Computed values

Calculations on the reaction [C7H17NO2Si]H* + Ru(EtCp)2 → [C7H17NO2Si]Ru(EtCp)* + EtCpH (Ru(EtCp)2 = bis(ethylcyclopentadienyl)ruthenium) at a full inhibitor layer of (3-aminopropyl)triethoxysilane (bound by APTES + H* → SiC7H18NO2* + C2H6O; 1.4 per nm²) on amorphous SiO2 with 4.1 OH/nm² (1.45 nm² cell, gas at 10 Pa) with transition-state theory on rev-vdW-DF2//r2SCAN+rVV10 (remark: not checked against measurements; an unconfirmed saddle; one patch of a glass that a learned potential made; the slab has a lower form; with estimated vibrations) yield a decadic logarithm of the rate coefficient in s⁻¹ for reaction out of the adsorbed state at 250 °C of -12.1.
Calculations on the reaction Ru(acac)2(CO)2 → Ru(acac)(CO)2* + acac* (Ru(acac)2(CO)2 = bis(acetylacetonato)dicarbonylruthenium) at a full inhibitor layer of (dimethylamino)trimethylsilane (bound by SiMe3(NMe2) → SiC5H14N* + ½ H2; 1.9 per nm²) on clean (0001) surface of ruthenium (1.57 nm² cell, gas at 10 Pa) with transition-state theory on optB88-vdW//r2SCAN+rVV10 (remark: not checked against measurements; from a constrained structure, not a true saddle; the inhibitors move aside, over an unknown barrier; with estimated vibrations) yield a decadic logarithm of the rate coefficient in s⁻¹ for reaction out of the adsorbed state at 250 °C of 1.1.
With transition-state theory on ωB97M-V//r2SCAN+rVV10, we obtain for the reaction Mo(NtBu)2(NMe2)* + H2 → MoH(NtBu)(NHtBu)(NMe2)* on amorphous Al2O3 with 7.2 OH per nm², carrying the product of O-H* + Mo(NtBu)2(NMe2)2 → O-Mo(NtBu)2(NMe2)* + HNMe2 (2.22 nm² cell, gas at 10 Pa) (remark: not checked against measurements; one patch of a glass that a learned potential made; the precursor's own reaction is doubtful; the slab has a lower form; with estimated vibrations) a decadic logarithm of the rate coefficient in s⁻¹ for reaction out of the adsorbed state at 250 °C of -6.0.
Calculations on the reaction [C2H5O]* + Ru(EtCp)2 → EtCp* + [C2H5O]Ru(EtCp) (Ru(EtCp)2 = bis(ethylcyclopentadienyl)ruthenium) at a full inhibitor layer of ethanol (bound by EtOH + OH* → C2H5O* + H2O; 5.9 per nm²), less one molecule per cell, on amorphous HfO2 with 6.7 OH/nm² (1.19 nm² cell, gas at 10 Pa) with transition-state theory on HSE06-D3(BJ)//r2SCAN+rVV10 (remark: not checked against measurements; from a constrained structure, not a true saddle; one patch of a glass that a learned potential made; with estimated vibrations) yield a decadic logarithm of the rate coefficient in s⁻¹ for reaction out of the adsorbed state at 250 °C of -42.5.
Calculations on the reaction Mo(cht)(CO)3 → Mo(cht)(CO)2* + CO (Mo(cht)(CO)3 = tricarbonyl(cycloheptatriene)molybdenum) at a full inhibitor layer of acetylacetone (enol) (bound by Hacac + NH2* → C5H7O2* + NH3; 3.4 per nm²) on amorphous Si3N4 with 4.3 NH2 and 4.3 NH per nm² (1.16 nm² cell, gas at 10 Pa) with transition-state theory on rev-vdW-DF2//r2SCAN+rVV10 (remark: not checked against measurements; from a constrained structure, not a true saddle; its edge-sharing tetrahedra may be unusually reactive; one patch of a glass that a learned potential made; the slab has a lower form; with estimated vibrations) yield a decadic logarithm of the rate coefficient in s⁻¹ for reaction out of the adsorbed state at 250 °C of -49.9.
With transition-state theory on rev-vdW-DF2//r2SCAN+rVV10, we obtain for the reaction Zr(NMe2)4 → Zr(NMe2)3* + NMe2* (Zr(NMe2)4 = tetrakis(dimethylamido)zirconium) at a full inhibitor layer of (dimethylamino)trimethylsilane (bound by SiMe3(NMe2) → SiC5H14N* + ½ H2; 2.0 per nm²) on bare W(110) (1.48 nm² cell, gas at 10 Pa) (remark: not checked against measurements; other bonds change too; the inhibitors move aside, over an unknown barrier; with estimated vibrations) a decadic logarithm of the rate coefficient in s⁻¹ for reaction out of the adsorbed state at 250 °C of -5.7.